Calculated properties

bare Pt(111) versus amorphous SiO2 with 4.1 OH per nm², initial uptake of HfCl4 after the inhibitor acetic acid (100 Pa; a layer with a one-molecule gap in each cell wherever it stays), precursor at 10 Pa; transition-state theory on rev-vdW-DF2//r²SCAN+rVV10 (no better than guessing on published processes) (remark: this method missed its lab check on sticking probabilities; first steps on ideal surfaces, not a film's selectivity; one patch of a glass that a learned potential made; the slab has a lower form; this approach missed its lab check on selectivity; uptake on Pt(111) is rough; uptake on SiO2 may be too low); log10 of the uptake rate on Pt(111) over that on SiO2 (150 °C) 1.0